Simulation summary

LDA run on ordered GeS₀.₅Te₀.₅ [Cm, no. 8], (010)-oriented surface, t_film = 9.9 Å finished: ionization potential (IP) = 4.91 eV
PBEsol run on ZnSnAsSb [R3m, no. 160], (11-20)-oriented surface, t_film = 4.3 Å finished: ionization potential (IP) = 4.89 eV
PBEsol run on B₂NP [P3m1, no. 156], (11-20)-oriented surface, t_film = 5.8 Å finished: ionization potential (IP) = 5.31 eV
HSE06 run on WZ AlAs, (10-10)-oriented surface, t_film = 10.4 Å finished: ionization potential (IP) = 5.79 eV [experimental value: AlAs (F-43m): ionisation energy 6 eV]
HSEsol run on In2NP, (100) film, about 8 Å thick (on the ordered crystal's own axes), with Sb for the outermost P finished: ionization potential (IP) = 5.63 eV
PBEsol+D3 run on ordered Ge₀.₅Si₀.₅O₂ [P-42₁m, no. 113], (100)-oriented surface, t_film = 8.6 Å finished: ionization potential (IP) = 8.40 eV
r2SCAN+D4 run on α-CdSO₄, (100)-oriented surface, t_film = 16.4 Å finished: ionization potential (IP) = 7.98 eV
rev-vdW-DF2 run on α-SnO [P4/nmm], sheet, 3 layers finished: ionization potential (IP) = 4.54 eV [experimental value: SnO (P4/nmm): ionisation energy 4.65 eV (film, p-type, measured in air, photoelectron spectroscopy in air)]
HSE06@PBE run on MgC₂ [I4/mmm, no. 139], (001)-oriented surface, t_film = 16.9 Å finished: ionization potential (IP) = 7.59 eV
PBE run on BiSb₃S₃Te₃, point defect Se_Te (site 1 of 3) in a sheet, 1 of 6 replaced (remark: doubtful) finished: ionization potential (IP) = 5.01 eV
PW91 run on Cd₂ZnS₂Se [Imm2, no. 44], (010)-oriented surface, t_film = 6.2 Å finished: ionization potential (IP) = 5.73 eV
r²SCAN run on ordered CrI₀.₅Cl₂.₅, sheet (remark: doubtful) finished: ionization potential (IP) = 7.13 eV
PBEsol run on ordered Cd₀.₅Hg₀.₅Te [Pmc2₁, no. 26], (110)-oriented surface, t_film = 11.9 Å finished: ionization potential (IP) = 5.06 eV
PBE+D3 run on InGaAl₂Sb₄ [Cm, no. 8], (010)-oriented surface, t_film = 6.6 Å finished: ionization potential (IP) = 4.60 eV
LDA run on HfSSe [P3m1], sheet, 3 layers (remark: doubtful) finished: ionization potential (IP) = 5.70 eV
PBE run on Li₂TaNbO₆ [R-3, no. 148], (11-20)-oriented surface, t_film = 5.2 Å (remark: doubtful: the cells may differ in a second way, such as a distortion that only some of them made, so their differences needn't come from the stated change) finished: ionization potential (IP) = 6.65 eV
PBEsol run on cristobalite-like GeSe2 [I-42d], (110) surface, 10.2 Å film finished: ionization potential (IP) = 6.07 eV
PW91 run on ZrSiO₄ [F-43m, no. 216], (110)-oriented surface, t_film = 11.7 Å finished: ionization potential (IP) = 5.41 eV
PBEsol run on GaAlNAs [P3m1], (11-20) surface, 5.3 Å film finished: ionization potential (IP) = 5.03 eV
PBE+D3 run on Sb₂Te₃ [R-3m, no. 166], sheet, 1L finished: ionization potential (IP) = 4.90 eV
rev-vdW-DF2 run on SnPt₂S₂Se₄ [C2, no. 5], sheet, 1L finished: ionization potential (IP) = 6.16 eV
PBE+D3(BJ) run on GaAl₃As₃Sb [Cm, no. 8], (010)-oriented surface, t_film = 6.1 Å finished: ionization potential (IP) = 5.16 eV
PBEsol run on Sc₂O₃ [R-3c, no. 167], (0001)-oriented surface, t_film = 4.7 Å finished: ionization potential (IP) = 3.96 eV
PBEsol run on NiSnBr₆ [R3, no. 146], sheet, 1L finished: ionization potential (IP) = 6.36 eV
PBE+D4 run on ordered GaTe₀.₅S₀.₅, sheet (remark: doubtful) finished: ionization potential (IP) = 5.63 eV
r2SCAN+D3(BJ) run on ε-GaTe, sheet, 3-layer finished: ionization potential (IP) = 4.95 eV [experimental value: GaTe (C2/m): ionisation energy 4.95 eV]
PBEsol run on GeSi₂N₄ [P2₁/m, no. 11], (010)-oriented surface, t_film = 7.4 Å finished: ionization potential (IP) = 5.87 eV
rSCAN run on GaAlNP [P3m1, no. 156], (11-20)-oriented surface, t_film = 8.9 Å finished: ionization potential (IP) = 5.42 eV
HSE06@PBE run on Sb₆SSe₄Te₄ [Cm, no. 8], sheet, 1L (remark: doubtful) finished: ionization potential (IP) = 5.45 eV
PBEsol run on antifluorite Mg₂Sn [Fm-3m, no. 225], (110)-oriented surface, t_film = 9.5 Å finished: ionization potential (IP) = 3.77 eV
PBEsol run on trirutile CoTa₂O₆, (001)-oriented surface, t_film = 4.5 Å finished: ionization potential (IP) = 8.09 eV
revTPSS run on Ga5P3As2 [R3m], (11-20) surface, 7.8 Å film finished: ionization potential (IP) = 5.19 eV